Computed values

[r²SCAN] Zn15Mg2Ca2 (R-3m): D_calc = 5.90 g/cm3, energy relative to the most stable decomposition products = 29 meV per atom, cohesive energy = 1.76 eV atom⁻¹, D(E_F) = 0.33 per eV per atom
[r²SCAN] hexagonal AlPdDy: D_calc = 8.33 g/cm3, energy relative to the most stable decomposition products = 12 meV per atom, D(E_F) = 0.67 per eV per atom